At the DFT (r2SCAN) level, Si on Hf's site next to Sn on Hf's site in monoclinic HfO2 (P21/c) (charge -2) (remark: such values missed their lab check) shows an initial-state O 1s binding-energy shift from the perfect crystal (one atom 4.0 Å from the defect's centre) of -0.72 eV and an initial-state O 1s binding-energy shift from the perfect crystal (one atom 4.1 Å from the defect's centre) of -0.81 eV.